Simulation summary

hcp Ru (11-24)[1-100] symmetrical tilt grain boundary containing C, areal solute density 1.55 atoms/nm²
functional: DFT (PBEsol)
remark: the same calculation in r2SCAN missed its lab check
segregation energy from its most stable site in bulk Ru (negative if bound) (most stable site): -1.47 eV